DFT results

crystal, space group, system, theory, remark, result
YSc₂N₃, P4/mmm, -, DFT-PBE, -, calculated energy separation between the highest filled and lowest empty states 0.031 eV
TiMoSe₄, P6̄m2, "neutral Ti monovacancy, 24-atom cell", optB88-vdW, doubtful, N(E) within ~0.4 eV of EF 0.278 states/eV per atom
TiMoN₂, P6̄m2, "O-on-N substitution, 1 in 18", DFT-PBE, -, N(E) within ~0.4 eV of EF 0.318 states/eV per atom
YNbSe₆, -, two-dimensional structure, MS2, doubtful, E_vac − EF 5.71 eV